First-principles data

[PBEsol] Ti3MoPt in Cmcm, (110) surface, 8.5 Å film: calculated energy gap = 0.00 eV